Al₂WC₂ (P6₃/mmc) was studied in HSE06 hybrid DFT, where its theoretical band gap equals 0.0 eV. PdBa₄As₂ (R3̄m) was studied in HSE06 hybrid DFT, where its theoretical band gap equals 0.0 eV.